Calculated properties

Formula  System  Theory  Remark  ¹⁷O QCC (C_Q) [MHz]
amorphous In-Ga-Zn oxide (In:Ga:Zn = 5:1:3)  O atom (bonded to 3 In; 2.22 Å from the defect) at an O vacancy (charge +2; the missing O was bonded to 4 In; nearest metals In at 2.2 Å, In at 2.4 Å, In at 2.4 Å, In at 2.4 Å and Zn at 3.6 Å)  LAK on r²SCAN geometries  such values missed their lab check; a learned potential made the glass  5.38
amorphous In-Zn oxide (In:Zn = 2:1)  O atom (bonded to 3 In and 1 Zn at 2.07 to 2.24 Å), defect-free, quenched sample 1  LAK on r²SCAN geometries  such values missed their lab check; a learned potential made the glass  -1.24
a-InGaZnO$_4$ cooled at a rate of 3 × 10¹² K/s  O atom (bonded to 2 In and 1 Zn; 3.06 Å from the defect) at an O vacancy (charge +2; the missing O was bonded to 1 In, 1 Ga and 1 Zn; nearest metals Ga at 2.2 Å, In at 2.3 Å, Zn at 2.3 Å, Zn at 2.7 Å and Zn at 3.2 Å)  LAK on r²SCAN geometries  such values missed their lab check; a learned potential made the glass  4.36
amorphous In-Ga-Zn oxide (In:Ga:Zn = 3:2:1)  O atom (bonded to 3 In and 1 Ga; 3.59 Å from the defect) at interstitial H (charge -1; as a hydroxyl; nearest metals Ga at 2.4 Å, Zn at 2.6 Å, In at 2.7 Å, Ga at 2.8 Å and In at 2.9 Å)  LAK on r²SCAN geometries  such values missed their lab check; a learned potential made the glass; it may ionize in a larger cell; metals trap two of the electrons, and in HSE06 such forms are almost never as stable as charge +1  -2.21